Compound; Theory; Electronic density of states near the Fermi level (within about 0.2 eV) [states/eV per atom]
CuAl2-type Ta₂Ni; revPBE; 0.975